Computed values

With RPBE ΔSCF on r2SCAN+rVV10 geometries, we obtain for a surface Ru atom (bonded to 2 H and 9 Ru; level with the adsorbate-free surface's top heavy atom) beside intact adsorbed Hf(NMe2)4 on Ru(0001) with 1 ML of H in fcc sites (0.99 nm⁻² coverage) (remark: its lab check passed, but had no case like this; partly dissociated, with a bond stretched by over 18%; a bond of the surface opens) a BE(Ru 3d5/2) relative to the Fermi edge with single-line experimental calibration of 279.72 eV and a Ru 3d5/2 core-level shift with respect to the substrate line of -0.28 eV.